According to r²SCAN, a (100) slab of Mn-Pt-Cu compound MnPt₂Cu in P4/mmm, #123 (MnPt-terminated, with PtCu beneath) has a WF of 4.73 eV.
According to HSE, a niobium-for-titanium substitution in hexagonal TiZnO₃ has a charge-state transition level (+/0) referenced to the VBM of 4.05 eV, a charge-state transition level (+/0) under the CBM of 0.83 eV, a charge-state transition level (0/-) referenced to the VBM of 4.36 eV and a charge-state transition level (0/-) under the CBM of 0.52 eV.